Simulation summary

[HSE] SrCa2Zn2, (100) film, about 9 Å thick (on the ordered crystal's own axes), with Ba for the outermost Ca: work function = 2.5 eV
[HSE] (11-20)-oriented AgAl6 surface (R-3m, rhombohedral), slab thickness = 4.3 Å: work function = 4.2 eV
[HSE] (100)-oriented Sc4ZrN4 surface (I4/m, tetragonal), slab thickness = 10.7 Å: work function = 2.3 eV
[GGA-PBEsol] Rh3Ga (Pm-3m), (111) surface, 13.1 Å film: work function = 5.0 eV
[DFT-LDA] (110)-oriented MgIrRhAl surface (F-43m, cubic), slab thickness = 8.5 Å: work function = 4.8 eV
[r2SCAN+SOC] HfPt2Cu (I4/mmm), (100) surface, 5.9 Å film: work function = 4.6 eV
[HSE] MoRu2 (P63/mmc), (0001) surface, 6.5 Å film: work function = 4.3 eV
[DFT-LDA] TaPtSe3Te (Cm), sheet, 2 layers (remark: doubtful): work function = 4.6 eV
[HSE] (001)-oriented RuGa2 surface (Fddd, orthorhombic), slab thickness = 6.5 Å: work function = 4.4 eV
[SG4] Au4InSi (P-1), (100) surface, 13.4 Å film (remark: doubtful: the cells may differ in a second way, such as a distortion that only some of them made, so their differences needn't come from the stated change): work function = 4.4 eV
[r²SCAN] (010)-oriented CaScNi2Al4 surface (Amm2, orthorhombic), slab thickness = 4.0 Å: work function = 3.5 eV
[HSE] MoRh4 (I4/m), (110) surface, 4.3 Å film: work function = 4.2 eV